La3Pd3Ge (space group Imm2), (010) surface, 6.5 Å film
functional: GGA-PBEsol
density of states within about 0.2 eV of the Fermi level: 0.710 states/eV per atom

Pd8Si2S (space group No. 12), (110) facet, t_film = 3.8 Å
functional: GGA-PBEsol
density of states within about 0.2 eV of the Fermi level: 0.446 states/eV per atom

BaFeSi3, (100) film, film thickness ~8 Å, plane indexed on the ordered lattice
functional: vdW-DF-cx
density of states within about 0.2 eV of the Fermi level: 0.811 states/eV per atom
spin polarisation near the Fermi level: -28.63 %
largest spin moment on one atom: 2.130 μB

Y2IrNi (space group No. 11), (100) facet, t_film = 5.2 Å
functional: optPBE-vdW
density of states within about 0.2 eV of the Fermi level: 0.743 states/eV per atom

Y4CS3 (space group No. 139), (100) facet, t_film = 13.4 Å
functional: r²SCAN
density of states within about 0.2 eV of the Fermi level: 0.351 states/eV per atom

VW2GeSi5 (space group No. 42), (010) facet, t_film = 6.8 Å
functional: r²SCAN
density of states within about 0.2 eV of the Fermi level: 0.610 states/eV per atom

TaSn2 (space group No. 70), (100) facet, t_film = 7.0 Å
functional: HSE
density of states within about 0.2 eV of the Fermi level: 0.447 states/eV per atom

Ca3Co4Ga2 (space group No. 12), (001) facet, t_film = 7.7 Å
functional: GGA-PBEsol
remark: doubtful
density of states within about 0.2 eV of the Fermi level: 0.932 states/eV per atom
spin polarisation near the Fermi level: -37.97 %

Ag2Cu3 (space group No. 166)
functional: r2SCAN+D4
density of states within about 0.2 eV of the Fermi level: 0.275 states/eV per atom

CaPd2In7 (space group No. 139), (100) facet, t_film = 4.6 Å
functional: HSE
density of states within about 0.2 eV of the Fermi level: 0.578 states/eV per atom

Hf4AlC2Se (space group No. 187), (11-20) facet, t_film = 8.3 Å
functional: LDA
density of states within about 0.2 eV of the Fermi level: 0.562 states/eV per atom

Sr2MgAu (space group No. 123), (110) facet, t_film = 13.4 Å
functional: LDA
remark: doubtful
density of states within about 0.2 eV of the Fermi level: 0.884 states/eV per atom

TaNb8 (space group I4/mmm)
functional: mTASK
density of states within about 0.2 eV of the Fermi level: 1.303 states/eV per atom

K2N2F (space group No. 12), (010) facet, t_film = 5.7 Å
functional: BLYP
density of states within about 0.2 eV of the Fermi level: 0.611 states/eV per atom

FeIr2Ni (space group No. 119), (100) facet, t_film = 7.3 Å
functional: HSE
density of states within about 0.2 eV of the Fermi level: 0.382 states/eV per atom
spin polarisation near the Fermi level: -22.78 %
largest spin moment on one atom: 3.510 μB

Ag2TcI6 (space group No. 148)
functional: rev-vdW-DF2
density of states within about 0.2 eV of the Fermi level: 1.008 states/eV per atom

Ir3Ni (space group No. 187)
functional: MS-B86bl
density of states within about 0.2 eV of the Fermi level: 1.338 states/eV per atom
mean Fermi velocity: 3.425 10⁵ m/s

Ca2LaIr (space group No. 62), (100) facet, t_film = 3.8 Å
functional: GGA-PBEsol
density of states within about 0.2 eV of the Fermi level: 0.671 states/eV per atom

Ti2Pd2Ag, (100) film, film thickness ~15 Å, plane indexed on the ordered lattice, Au replacing the outermost Pd atoms
functional: HSE
density of states within about 0.2 eV of the Fermi level: 0.477 states/eV per atom
spin polarisation near the Fermi level: 6.82 %
largest spin moment on one atom: 1.334 μB

WIr2Al (space group P4/mmm)
functional: GGA-PBEsol
density of states within about 0.2 eV of the Fermi level: 0.232 states/eV per atom
mean Fermi velocity: 8.333 10⁵ m/s
shear modulus (Hill average): 175.8 GPa
Young's modulus (Hill average): 440.7 GPa
elastic constant C11: 591.1 GPa
elastic constant C12: 128.1 GPa

YSc3Ni4 (space group No. 166), (10-10) facet, t_film = 6.4 Å
functional: HSE
density of states within about 0.2 eV of the Fermi level: 0.607 states/eV per atom

TaSi (space group No. 198), (001) facet, t_film = 5.0 Å
functional: LDA (VWN)
density of states within about 0.2 eV of the Fermi level: 0.669 states/eV per atom

ZrSnTe4 (space group No. 74), (110) facet, t_film = 5.6 Å
functional: GGA-PBEsol
remark: doubtful
density of states within about 0.2 eV of the Fermi level: 0.318 states/eV per atom

MoCr, (110) film, ≈10-Å-thick layer
functional: HSE
density of states within about 0.2 eV of the Fermi level: 0.555 states/eV per atom

TaRhGe (space group No. 62), (010) facet, t_film = 7.7 Å
functional: r²SCAN
density of states within about 0.2 eV of the Fermi level: 0.721 states/eV per atom

Mg4Pd3Au (space group R-3m), (11-20) surface, 11.2 Å film
functional: r2SCAN+D3(BJ)-ATM
density of states within about 0.2 eV of the Fermi level: 0.343 states/eV per atom

ordered SrMg0.5Zn0.5 (space group No. 160)
functional: WC
density of states within about 0.2 eV of the Fermi level: 0.966 states/eV per atom
mean Fermi velocity: 3.732 10⁵ m/s

Hf2CrB6 (space group P6/mmm), (10-10) surface, 13.8 Å film
functional: HSE
density of states within about 0.2 eV of the Fermi level: 0.196 states/eV per atom
spin polarisation near the Fermi level: -7.26 %
largest spin moment on one atom: 2.691 μB

MnCo3Ga2 (space group No. 65), (010) facet, t_film = 17.8 Å
functional: r²SCAN
density of states within about 0.2 eV of the Fermi level: 0.549 states/eV per atom
spin polarisation near the Fermi level: 1.04 %
largest spin moment on one atom: 3.361 μB

MnCo2 (space group No. 63), (010) facet, t_film = 12.7 Å
functional: r²SCAN
density of states within about 0.2 eV of the Fermi level: 1.012 states/eV per atom
spin polarisation near the Fermi level: -52.83 %
largest spin moment on one atom: 3.277 μB

Hf8Sn (space group No. 139), (100) facet, t_film = 4.7 Å
functional: r²SCAN
remark: doubtful
density of states within about 0.2 eV of the Fermi level: 1.004 states/eV per atom

BaMg2Si2 (space group I4/mmm), (100) surface, 13.8 Å film
functional: MVS
density of states within about 0.2 eV of the Fermi level: 0.162 states/eV per atom